Computed values

According to DD-PBE0 on HSE06 geometries, Cl on As's site in zinc-blende GaAs (space group F-43m) (charge +1, spin 1/2, about C3v symmetry, nucleus: As with 4 Ga at 2.44 to 2.46 Å, 2.46 Å from the atom with the most spin, mean of 3 alike) (remark: this charge is never the stable one) has a ⁷⁵As nuclear quadrupole coupling constant of -11.8 MHz and a local spin population from Voronoi analysis of 0.054 electrons. At the r2SCAN on HSE06 geometries level, $\mathrm{As_{Si}}$-$\mathrm{N_{O}}$ in α-quartz silicon(IV) oxide (space group #154) (charge +1, spin 1/2, about C1 symmetry, nucleus: As with 3 O at 1.68 Å and 1 N at 1.76 Å, part of the defect, 1.76 Å from the atom with the most spin) shows a ⁷⁵As nuclear quadrupole coupling constant of -49.0 MHz and a local spin population from Voronoi analysis of 0.001 electrons.